DFT results

Task: estimate the r²SCAN (VASP, four layers) result for O* on strained Th(111) (ε = +2%).
Answer: O adatom adsorption energy (1/4 ML) -5.67 eV, energy of adsorption of additional oxygen from 1/4 up to 1/2 monolayer coverage -5.63 eV, adsorption-induced work-function shift ΔΦ at θ = 1/4 ML -0.039 eV and ν_⊥(O) at 1/4 ML 347 1/cm

Task: estimate the r²SCAN (our DFT code, four layers) result for O-covered Ni(111).
Answer: O adatom adsorption energy (1/4 ML) -2.61 eV, energy of adsorption of additional oxygen from 1/4 up to 1/2 monolayer coverage -1.65 eV, adsorption-induced work-function shift ΔΦ at θ = 1/4 ML 0.90 eV and ν_⊥(O) at 1/4 ML 512 1/cm

Q: What does the mean of r²SCAN and BEEF-vdW give for an O adlayer on a monolayer Re film atop Pt on Au(111) under an imposed strain of +2%?
A: The O adatom adsorption energy (1/4 ML) is -4.22 eV, the energy of adsorption of additional oxygen from 1/4 up to 1/2 monolayer coverage is -4.30 eV, the differential O adsorption energy from 1/2 to 1 ML is -2.07 eV, the ν_⊥(O) at 1/4 ML is 373 1/cm and the energy of interchanging the first and second layers of the O-covered surface is 0.87 eV atom⁻¹.

Task: estimate the PET-MAD (a learned potential) result for O adsorbed on monolayer Ag on Au(111).
Answer: O adatom adsorption energy (1/4 ML) -1.44 eV, energy of adsorption of additional oxygen from 1/4 up to 1/2 monolayer coverage -0.249 eV, differential O adsorption energy from 1/2 to 1 ML 1.00 eV and ν_⊥(O) at 1/4 ML 372 1/cm